We ran hybrid DFT (HSE06) on Rb3TbS3 (rubidium terbium sulfide) (C2/m, No. 12) (remark: 4f levels left out) and found that its calculated band gap is 3.38 eV.
When Tl2PdI4 (P21/c) is calculated with hybrid DFT (HSE06), the calculated band gap is 1.54 eV.
When AgNO3 (R-3c, No. 167) is calculated with hybrid DFT (HSE06), the calculated band gap is 3.65 eV.
We ran hybrid DFT (HSE06) on Cs2TlRhF6 (cesium thallium rhodium fluoride) (Fm-3m, No. 225) and found that its calculated band gap is 4.34 eV.